tungsten on gallium's site with extra hydrogen near the interface of amorphous SiO$_{2}$ on amorphous InGaZnO$_{4}$, model 2, in the amorphous InGaZnO$_{4}$, 1.8 Å away from interface 1
functional: HISS
remark: one site in one model; the glass itself may hold the carrier; the passivant doesn't stay bonded at the defect; includes a wider rearrangement of the stack; an unsure charge correction; not checked against measurements
Fermi level above the amorphous InGaZnO$_{4}$ VBM at which charge states +4 and +2 have equal formation energy: 3.35 eV
Fermi level above the amorphous InGaZnO$_{4}$ VBM at which charge states +2 and +1 have equal formation energy: 3.32 eV